Computed values

GeSi4 (I-4m2), at 1 GPa by hybrid DFT (HSE06) (remark: without LO-TO splitting) => maximum zone-center phonon frequency (no LO-TO splitting) 516 1/cm
KTl2TaO4 (Cm) by hybrid DFT (HSE06) (remark: without LO-TO splitting) => maximum zone-center phonon frequency (no LO-TO splitting) 856 1/cm
InGa2Al2As5 (I-4m2) by GFN1-xTB (tight binding) (remark: without LO-TO splitting) => maximum zone-center phonon frequency (no LO-TO splitting) 340 1/cm
NaLiAu2Pb2Te4 (P2), -3% uniaxial strain along [100] by PET-OMat-S (machine-learned potential) (remark: without LO-TO splitting) => maximum zone-center phonon frequency (no LO-TO splitting) 197 1/cm
NaZnSH (R-3m) by DFT (PBEsol) (remark: without LO-TO splitting) => maximum zone-center phonon frequency (no LO-TO splitting) 1630 1/cm
CsLaMo2O8 (P-3m1) by DFT (r2SCAN) (remark: without LO-TO splitting) => maximum zone-center phonon frequency (no LO-TO splitting) 961 1/cm
B4P3N (Imm2) by rVV10 (remark: without LO-TO splitting) => maximum zone-center phonon frequency (no LO-TO splitting) 1127 1/cm
Cd2ZnSeTe2 (I-4m2), +2.4% shear strain between [001] and [100] by Stillinger-Weber (force field) (remark: without LO-TO splitting) => maximum zone-center phonon frequency (no LO-TO splitting) 266 1/cm